First-principles data

ScAuBa2O4 (space group P4/mmm) was studied in r2SCAN, harmonic, where its lowest Γ-point optical phonon frequency (r2SCAN, negative if imaginary) equals 71 cm-1, its r2SCAN frequency of the highest-lying Γ phonon before the LO-TO correction equals 679 cm-1, its min. cell-doubling phonon freq. (r2SCAN, imaginary as negative) equals 24 cm-1, its most negative vibrational frequency with the r2SCAN meta-GGA (0 if all frequencies are real) equals 0 cm-1, its upper limit of the r2SCAN phonon spectrum equals 735 cm-1 and its mean phonon wavenumber at the r²SCAN level equals 252 cm-1.